Computed values

Crystal & Symmetry & Method & Result \\
\hline
cubic perovskite strontium germanate & - & the study of doping limits (r²SCAN, against HSE06's band edges) & upper limit of the Fermi level under n-type doping, measured down from the CBM -1.67 eV; E_pin(p-type) − E_VBM 0.94 eV \\
wurtzite-derived beryllium silicon nitride & - & the study of doping limits (r²SCAN, against HSE06's band edges) & upper limit of the Fermi level under n-type doping, measured down from the CBM 1.74 eV; E_pin(p-type) − E_VBM 1.60 eV \\
BaGeSe4Zn & Ama2 & the study of doping limits (r²SCAN+rVV10, against HSE06's band edges) & upper limit of the Fermi level under n-type doping, measured down from the CBM 0.248 eV; E_pin(p-type) − E_VBM 0.58 eV \\
Hg3MgSe4 & P-43m & the study of doping limits (r²SCAN+rVV10, against HSE06's band edges) & upper limit of the Fermi level under n-type doping, measured down from the CBM -0.57 eV; E_pin(p-type) − E_VBM 0.08 eV; doping limit (lesser of n-type and p-type) -0.57 eV \\
bismuth sulfide & R-3m & the study of doping limits (r²SCAN+rVV10, against HSE06's band edges) & upper limit of the Fermi level under n-type doping, measured down from the CBM -0.248 eV; E_pin(p-type) − E_VBM 0.39 eV \\
C3In2N6 & R-3c & the study of doping limits (r²SCAN, against HSE06's band edges) & upper limit of the Fermi level under n-type doping, measured down from the CBM -0.36 eV; E_pin(p-type) − E_VBM 1.38 eV; max(n-type doping limit below CBM, p-type doping limit above VBM) 1.38 eV \\
InNb3O9 & P21 & the study of doping limits (r²SCAN, against HSE06's band edges) & upper limit of the Fermi level under n-type doping, measured down from the CBM 0.24 eV; E_pin(p-type) − E_VBM 2.32 eV \\
magnesium tetraboride & Pnma & the study of doping limits (r²SCAN+rVV10, against HSE06's band edges) & upper limit of the Fermi level under n-type doping, measured down from the CBM 0.11 eV; E_pin(p-type) − E_VBM -1.89 eV \\
BaSr4O5 & C2/m & the study of doping limits (r²SCAN, against HSE06's band edges) & upper limit of the Fermi level under n-type doping, measured down from the CBM -0.12 eV; E_pin(p-type) − E_VBM 0.39 eV \\
Ga7InSb8 & F-43m & the study of doping limits (r²SCAN+rVV10, against HSE06's band edges) & upper limit of the Fermi level under n-type doping, measured down from the CBM -0.33 eV; E_pin(p-type) − E_VBM -0.71 eV; doping limit (lesser of n-type and p-type) -0.71 eV \\
AgGaSSe & Cc & the study of doping limits (r²SCAN, against HSE06's band edges) & upper limit of the Fermi level under n-type doping, measured down from the CBM 0.43 eV; E_pin(p-type) − E_VBM -0.12 eV; doping limit (lesser of n-type and p-type) -0.12 eV \\
Be2S3Zn & Fdd2 & the study of doping limits (r²SCAN+rVV10, against HSE06's band edges) & upper limit of the Fermi level under n-type doping, measured down from the CBM 0.66 eV; E_pin(p-type) − E_VBM -0.32 eV \\
Cu2CdGeS4 & I-42m & the study of doping limits (r²SCAN+rVV10, against HSE06's band edges) & upper limit of the Fermi level under n-type doping, measured down from the CBM 0.61 eV; E_pin(p-type) − E_VBM 0.13 eV; doping limit (lesser of n-type and p-type) 0.13 eV \\
In3N4Y & Cm & the study of doping limits (r²SCAN, against HSE06's band edges) & upper limit of the Fermi level under n-type doping, measured down from the CBM -2.36 eV; E_pin(p-type) − E_VBM 0.57 eV; max(n-type doping limit below CBM, p-type doping limit above VBM) 0.57 eV \\
HfLi6N6Zr2 & P-31m & the study of doping limits (r²SCAN, against HSE06's band edges) & upper limit of the Fermi level under n-type doping, measured down from the CBM 0.07 eV \\
ZnHfN2 & P3m1 & the study of doping limits (r²SCAN, against HSE06's band edges) & upper limit of the Fermi level under n-type doping, measured down from the CBM 1.10 eV; E_pin(p-type) − E_VBM 1.19 eV \\